Simulation summary

Within DD-PBE0 on HSE06 geometries, Ni on Si's site in 3C-SiC [F-43m] (3C polytype, charge 0, spin 1, about Cs symmetry, nucleus: C with 3 Si at 1.86 to 1.87 Å and 1 Ni at 1.96 Å, 1.96 Å from the atom with the most spin, mean of 2 alike) is found to have an isotropic ¹³C hyperfine coupling a of 24.5 MHz, an axial ¹³C hyperfine coupling b (A∥ = a + 2b) of 10.4 MHz and a net spin on the atom (in its Voronoi cell) of 0.230 electrons.
Within DD-PBE0 on HSE06 geometries, the Be_C–Sn_C complex in C [Fd-3m] (charge +1, spin 1/2, about Cs symmetry, nucleus: C with 4 C at 1.52 to 1.56 Å, 1.52 Å from the atom with the most spin, mean of 2 alike) is found to have an isotropic ¹³C hyperfine coupling a of -6.33 MHz, an axial ¹³C hyperfine coupling b (A∥ = a + 2b) of 2.70 MHz and a net spin on the atom (in its Voronoi cell) of 0.014 electrons.